Simulation summary

reaction NiCp(NO)* → Ni(NO)* + (Cp)* on Ni/Si-terminated NiSi(111) precovered with 5.2 Cl per nm², cell cross-section 1.16 nm^2 by harmonic transition-state theory on r2SCAN+rVV10//rev-vdW-DF2 (remark: the same calculation in rev-vdW-DF2 missed its lab check on clean surfaces' barriers; the layer rearranges into a higher form than its reference, and a lower one may exist; the saddle has no imaginary mode on a rigid slab; the surface itself rearranges; the search may have missed a lower arrangement of the layer; a lower path may have been missed; DFT didn't follow the whole path; may be too fast, as any rise to the separated fragments isn't counted) => log10 of the forward rate constant in s⁻¹ at 200 °C -10.4, log10 of the forward rate constant in s⁻¹ at 300 °C -6.4, log10 of the forward rate constant in s⁻¹ at 400 °C -3.6
WO$_2$Cl$_2$* → WO$_2$Cl* + Cl* on H-precovered, Si-terminated tetragonal WSi$_2$(112) (7.2 H/nm²), cell cross-section 1.24 nm^2 by harmonic transition-state theory on rev-vdW-DF2 (remark: this method missed its lab check on clean surfaces' barriers; the layer rearranges into a higher form than its reference, and a lower one may exist; the saddle has no imaginary mode on a rigid slab; may be too fast, as any rise to the separated fragments isn't counted) => log10 of the forward rate constant in s⁻¹ at 200 °C 4.9, log10 of the forward rate constant in s⁻¹ at 300 °C 6.3, log10 of the forward rate constant in s⁻¹ at 400 °C 7.3
reaction AlH(Cp)* → Al(Cp)* + H* on Al/Cu-terminated θ-CuAl2(101) by harmonic transition-state theory on optB88-vdW//rev-vdW-DF2 (remark: the same calculation in rev-vdW-DF2 missed its lab check on barriers; no saddle, as the path falls straight to the products) => log10 of the forward rate constant in s⁻¹ at 200 °C 10.7, log10 of the forward rate constant in s⁻¹ at 300 °C 11.0, log10 of the forward rate constant in s⁻¹ at 400 °C 11.3, lg(k$_{rev}$/s⁻¹) at 300 °C, site-normalised, unit coverages 9.8
the reaction Co(tmeda)Cl2* + SiI3* → Co(tmeda)Cl* + SiClI3* on Co/Si-terminated CoSi2(110), tmeda: tetramethylethylenediamine by harmonic transition-state theory on optB88-vdW//rev-vdW-DF2 (remark: the same calculation in rev-vdW-DF2 missed its lab check on barriers; close to its periodic image, so may depend on the cell's size; only an estimate, as no saddle converged) => lg(k$_f$/s⁻¹) at 200 °C, site-normalised, unit coverages 6.1, lg(k$_f$/s⁻¹) at 300 °C, site-normalised, unit coverages 7.3, lg(k$_f$/s⁻¹) at 400 °C, site-normalised, unit coverages 8.2, lg(k$_{rev}$/s⁻¹) at 300 °C, site-normalised, unit coverages 11.3